## beta-WB (space group Cmcm), -1.2% uniaxial strain along [010]
PET-OMat-S (machine-learned potential) results
lowest optical phonon frequency at Γ (imaginary shown as negative): 152.2 cm-1

## BaLaZnIn3 (space group P3m1)
MACE-MPA-0 (machine-learned potential) results
volume per atom: 30.4 Å³/atom

## Pt3O8 (space group R-3)
SevenNet-0 (machine-learned potential) results
lowest optical phonon frequency at Γ (imaginary shown as negative): 64.95 cm-1

## Ba2CrTaSO5 (space group I4mm)
r²SCAN results
remark: not the ground state
maximum local spin moment: 2.612 Bohr magnetons

## Fe3CoNi2Zn2N2 (space group Fmmm)
r²SCAN results
remark: doubtful: the cell and its end members may not have kept one structure
E_mix (ref. Fe2NiZnN and Co2NiZnN, both P4/mmm): -4.180 meV atom⁻¹

## thallium bismuth diselenide (space group R3m)
optB88-vdW results
lowest optical phonon frequency at Γ (imaginary shown as negative): 40.69 cm-1

## Mg2Cd2Zn2SO5 (space group C2)
PBEsol results
hole conductivity effective mass (directional harmonic mean): 0.468 m₀
shear modulus (VRH average): 27.68 GPa
E_VRH: 76.46 GPa
ν_VRH: 0.381
longitudinal sound velocity v_l (polycrystalline): 5.396 km s⁻¹

## KAs (space group Cmcm)
LDA results
electronic DOS in a window of about ±0.2 eV centered on the Fermi energy: 0.324 states/eV per atom